HSE06-D3(BJ)//r2SCAN+rVV10 predicts that the etch step (*O)SiCl3 + Cl2(g) → *OCl + SiCl4(g) (Cl2 breaking the last Si-O back bond; once the site has reacted with 2 HCl) on a-SiO₂ (4.1 OH/nm²) (at the Si atom initially bonded to one O (1.61 Å) and three Cl (2.01, 2.03, 2.04 Å), 1.61 Å bond cleaved, 1.45 nm² surface cell) (remark: not checked against measurements; one patch of a glass that a learned potential made; one site of one small amorphous model; the surface is metastable, as it has a lower form) has a pre-reaction adsorption energy (negative = favorable) of -0.25 eV, an overall reaction energy (isolated reactants to isolated products) of 1.50 eV, a ΔE_rxn (separated reactants → separated products, best site found) of 1.39 eV, an energy of reaction from infinitely separated reactants to surface-bound products prior to desorption of 1.07 eV and a desorption energy E_des of the volatile product of 0.43 eV.
HSE06-D3(BJ)//r2SCAN+rVV10 with a CCSD(T) cluster correction gives the etch step (*Si)2(*SiH)Si• + BCl3(g) → (*Si)2(*SiH)SiCl + BCl2(g) (the dangling bond taking Cl from BCl3) on (2×1)-reconstructed Si(100) surface with each dimer atom capped by a single H (supercell cross-section 1.18 nm²) (remark: not checked against measurements) a pre-reaction adsorption energy (negative = favorable) of -0.42 eV, an overall reaction energy (isolated reactants to isolated products) of 0.85 eV, an energy of reaction from infinitely separated reactants to surface-bound products prior to desorption of 0.62 eV and a desorption energy E_des of the volatile product of 0.23 eV.